Calculated properties

AM05 predicts that monoclinic SnCu₄GeS₆ [Cm] (+3% biaxial strain in the (100) plane) has a total energy per atom referenced to zero strain of 15.04 meV per atom and an avg. in-plane stress (+ = tension) of 4.067 GPa.
rigid-ion Morse (force field) gives Mg2ZnO3 [Immm] (+1.6% uniaxial strain along [001]) a total energy per atom referenced to zero strain of 1.920 meV per atom and a uniaxial stress (+ tensile, − compressive) of 4.057 GPa.
GFN1-xTB (tight binding) gives wurtzite BP (+0.8% uniaxial strain along [11-20]) a total energy per atom referenced to zero strain of 0.801 meV per atom and a uniaxial stress (+ tensile, − compressive) of 2.672 GPa.
PBEsol predicts that orthorhombic AuCs₂Cl [Cmcm] (+2.4% biaxial strain in the (001) plane, other dimensions held) has a total energy per atom referenced to zero strain of 4.012 meV per atom and an avg. in-plane stress (+ = tension) of 0.633 GPa.